Computed values

[HSE06-D3(BJ)//r2SCAN+rVV10] clean AlAs(110), reaction Zn (adatom) + Al (top layer) → Zn (top layer) + Al (adatom) (incorporation of an adatom), 1.36 nm² cell (remark: not checked against measurements): incorporation energy (negative if favourable) = 0.11 eV